Calculated properties

binary-encounter-Bethe (BEB) theory on G0W0 levels//ωB97X-D3(BJ) gives gaseous PbOF2 (name: difluorooxolead) (remark: not checked against measurements; too low, as an outer core shell is left out) a total electron-impact ionization cross section at 12 eV of 0.0231 Å², a total electron-impact ionization cross section at 15 eV of 0.462 Å², a total electron-impact ionization cross section at 20 eV of 1.92 Å², a total electron-impact ionization cross section at 30 eV of 4.21 Å², a total electron-impact ionization cross section at 50 eV of 6.46 Å² and a total electron-impact ionization cross section at 70 eV of 7.26 Å².

PBEsol ΔSCF on r2SCAN+rVV10 geometries predicts that an O atom (in C4H10O2Sb; bonded to C and Sb; accepting an H bond from O; one of 2 alike) of the adsorbed product of the step O-H* + Sb(OEt)3 → O-Sb(OEt)2* + EtOH on hydroxylated (0001) surface of α-Al2O3 with a bridging OH density of 15.3 nm⁻² (surface coverage 0.73 nm⁻²) (remark: not checked against measurements; the product may have lower forms; less sure, as electrons probably drifted into a level that the hole pulls down) has a core-level O 1s binding-energy shift (relative to O bonded to C and Sb in gaseous Sb(OEt)3) of -1.54 eV.

r2SCAN+rVV10 predicts that (001)-oriented polar orthorhombic Hf0.5Zr0.5O2 (space group Pca2_1) between short-circuited titanium-terminated TiN(111) electrodes (8 cation planes thick, ordered alloy, rock-salt TiN strained to fit the film, abrupt single-domain model, polarization counted from cubic fluorite, with V in place of all the outermost cations and 1/2 O added for each outermost cation at its top interface, polarized away from the top interface) (remark: not checked against measurements; some inner layers became distorted; sensitive to spin) has an out-of-plane electric field in the film (negative if it opposes the polarization) of -9.4 MV/cm.

optB88-vdW on rev-vdW-DF2 geometries predicts that an ordered monolayer of the thiol C7H8S (R-SH → RS* + ½ H2, R = benzyl) on unmodified silver (111) (grafting density 3.47 molecules/nm², 1 per simulation cell) (remark: not checked against measurements; noisy by about 0.05 eV) has a work function of the uncoated surface of 4.82 eV.

r2SCAN with half a core hole predicts that an O atom (neighbours Zn at 2.02 Å (which has 4 O), Zn at 2.04 Å (4 O), In at 2.09 Å (5 O), In at 2.16 Å (6 O)) in non-crystalline In-Zn oxide of metal composition In:Zn = 1:2 (quenched sample no. 1, free of defects, convolved with a 1 eV broadening function, energies calibrated on the observed peak of ZnO) (remark: such values missed their lab check; a learned potential made the glass) has an onset of the O K-edge absorption (where the cross-section reaches 0.25 Mb) of 532.07 eV, a centroid of the O K-edge absorption (over 528 to 548 eV) of 538.69 eV, a peak energy of the O K-edge absorption (1st of 3 peaks) of 534.0 eV, a peak energy of the O K-edge absorption (2nd of 3 peaks) of 537.1 eV and a peak energy of the O K-edge absorption (3rd of 3 peaks) of 545.6 eV.

LC-ωPBE-D3(BJ)/SMD//B3LYP-D4 predicts that aqueous H2O2/NH3 oxidation of the edge SiH(OH)-Si bond on an H-terminated Si10 cage representing Si(100) (stepwise oxidation mechanism, with 3 additional explicit waters, etchant as a preformed complex at 1 M) (remark: this method missed its lab check) has a Gibbs energy barrier at 25 °C (largest rise from the reactants or any minimum reached first) of 60.6 kJ/mol and a log10 of the Eyring rate per bond in s⁻¹ (25 °C, 1 mol/L of preassociated etchant) of 2.2.

PBEsol ΔSCF on r2SCAN+rVV10 geometries predicts that an O atom (in CO; bonded to C) of reacted W(CO)6 (split into C5O5W (on Ge) and CO (on Ge)) on bare Ge(100), with buckled dimers (p(2×2)) (coverage 0.78 per nm²) (remark: its lab check passed, but had no case like this; other products may be lower; less sure, as electrons probably drifted into a level that the hole pulls down) has a core-level O 1s binding energy (from the vacuum level of the adsorbate-free surface, calibrated to one measured line) of 538.07 eV.

PBEsol on r2SCAN+rVV10 geometries gives a metal-ferroelectric-metal stack of (001)-oriented P4mm BaTiO3 and Pt(001) electrodes at zero bias (17 cation planes, TiO2 termination, platinum (fcc) strained to fit the film, abrupt single-domain model, niobium replacing every outermost cation at the top interface, polarization pointing to the top) (remark: the same calculation in HSE06 missed its lab check; a band edge may be pinned at the Fermi level) an electron barrier (interface that the polarization points away from) of 0.29 eV, an electron barrier (interface that the polarization points toward) of 0.50 eV, a hole barrier (interface that the polarization points away from) of 1.54 eV and a hole barrier (interface that the polarization points toward) of 1.33 eV.

DD-PBE0 on HSE06 geometries predicts that substitutional Al on the Si site complexed with substitutional Al on the Si site (Al_Si–Al_Si) in orthorhombic Si2N2O in Cmc21 (charge +1, spin 3/2, about C1 symmetry, nucleus: N with 2 Si at 1.77 to 1.78 Å and 1 Al at 1.89 Å, 2.91 Å from the atom with the most spin) has an isotropic ¹⁴N hyperfine coupling a of 8.39 MHz, an axial ¹⁴N hyperfine coupling b (A∥ = a + 2b) of 12.5 MHz, a quadrupole coupling eQVzz/h of ¹⁴N of 4.89 MHz and a net spin on the atom (in its Voronoi cell) of 0.799 electrons.

LAK on r2SCAN geometries predicts that an In atom (bonded to 5 O; 2.83 Å from the defect) at interstitial H (charge +1; as a hydroxyl; nearest metals In at 2.4 Å, In at 2.7 Å, In at 2.7 Å, In at 2.8 Å and In at 2.8 Å) in amorphous In2O3 (remark: such values missed their lab check, which had only other elements; a learned potential made the glass) has a quadrupole coupling C_Q of ¹¹⁵In of 158 MHz.

HSE06 on r2SCAN geometries predicts that an O atom (bonded to 3 In and 1 Ga; to 2 In and 1 Ga without the defect; 3.16 Å from the defect) at an O vacancy holding one H (charge -1; as H on metal; the missing O was bonded to 1 In and 2 Ga; nearest metals Ga at 1.7 Å, In at 1.9 Å, Ga at 2.1 Å, Ga at 3.1 Å and Ga at 3.6 Å) in non-crystalline In-Ga oxide of metal composition In:Ga = 1:5 (remark: such values missed their lab check; a learned potential made the glass; metals trap two of the electrons, and in HSE06 such forms are almost never as stable as charge +1) has a quadrupole coupling C_Q of ¹⁷O of -3.75 MHz.

r2SCAN+rVV10 gives magnesium- and titanium-codoped wurtzite GaN, with 8.33% and 8.33% of cation sites occupied, respectively (film orientation (0001), -2% biaxial strain, single quasi-random Ga40Mg4Ti4N48 supercell, lowest unconstrained path located for switching 48 formula units) a volume per cation site (at the transition state) of 22.83 Å³, a c/a ratio (at the transition state) of 1.703 and a calculated band gap (at the transition state) of 2.24 eV.

PBEsol (partly with r2SCAN force constants) + T-matrix gives substitutional Cu on the C site (Cu_C) in β-SiC (+3 charge state, Cu relaxes to an interstitial-like position next to the vacated site) (remark: not checked against measurements; the defect's scattering is probably a little low; a charged defect's resonance can depend on the cell's size; from a small supercell, whose images affect the defect strongly) a lowest resonant phonon-scattering frequency (sharp or broad, from the scattering phase shifts) of 3.7 THz.

r2SCAN ΔSCF predicts that a Hf atom (bonded to 1 H at 2.04 Å and 6 O at 2.06 to 2.26 Å; bonded to the added H; 2.9 Å into the orthorhombic Hf0.5Zr0.5O2 from the electrode's outer plane that the polarization points towards) at interstitial H (1.4 Å outside the electrode's outer plane that the polarization points towards) in a stack of Hf0.5Zr0.5O2 (orthorhombic) between two W(001) contacts (remark: atoms' shifts narrowly missed their lab check; one small model of the interface; a final state screened by an electron from the metal, up to 1 eV under the poorly screened one; the oxide's binding energies are probably too high) has a difference of the Hf 4f binding energy from that of gaseous HfF4 (the solid's counted from the Fermi level, and the gas's from the vacuum level) of -8.81 eV.

rev-vdW-DF2 predicts that the band of the bend of CH bonded to two C and Ru (the 5th highest in wavenumber of 5 such; one mode per cell) at the reacting site after the step RuCp2 → C10H9Ru* + H* (RuCp2 dissociates at a C-H bond of a ring) on (2×2)-O/Ru(0001), 0.25 ML in hcp hollow sites (in-plane cell area of 1.0 nm²) (remark: such values missed their lab check in r2SCAN+rVV10; the product may have lower forms) has a harmonic wavenumber of 784 cm-1.

r2SCAN+rVV10 predicts that one CO molecule in amorphous-phase GeSe2 (single-cell bottleneck, center-to-nearest-atom distance 1.98 Å in the pristine glass, closest approach 2.93 Å between O and Se, evaluated at the transition state) (remark: a learned potential made the glass) has a harmonic wavenumber of the guest with the glass held still (highest mode) of 2100 cm-1, a harmonic wavenumber of the guest with the glass held still (2nd highest mode) of 220 cm-1, a harmonic wavenumber of the guest with the glass held still (3rd highest mode) of 160 cm-1, a harmonic wavenumber of the guest with the glass held still (4th highest mode) of 140 cm-1 and a harmonic wavenumber of the guest with the glass held still (5th highest mode) of 120 cm-1.